DFT results

At the r2SCAN+rVV10 level, a (100)-oriented surface of Pb3 Se1 Sn2 Te4 (space group Imm2) (8.9 Å slab) shows an EA of 3.83 eV.

According to HSEsol, a (110)-oriented surface of mercury lead bromide (HgPb2Br4) (space group C2/m) (8.4 Å slab) has an EA of 3.22 eV.

At the PBEsol level, a (10-11)-oriented surface of A-type Y2O3 (5.5 Å slab) shows an EA of 1.58 eV. Experiment gives Y2O3 (Ia-3) an electron affinity of 1.84 eV.

At the r2SCAN+rVV10 level, a (010)-oriented surface of sodium indium oxide (Na5InO4) (space group Pmmn) (11.4 Å slab) shows an EA of 2.04 eV.